Calculated properties

* HfO₂/SiO₂ bilayer on (001)-oriented Si₀.₇₅Ge₀.₂₅ epitaxially strained to the Si lattice, O atom (bonded to 2 Si at 1.63 to 1.65 Å with an angle of 137°; 2.5 Å from the defect's centre; at the Si0.75Ge0.25/SiO2 interface at the channel's lower face) at interstitial H (charge -1; 1.3 Å into the amorphous SiO2 from the Si0.75Ge0.25/SiO2 interface at the channel's lower face) in a stack: HSE06 hybrid DFT (remark: one small model of the interface; the alloy is an ordered stand-in) ground-state intrinsic atomic orbital charge q_IAO of O -0.90 e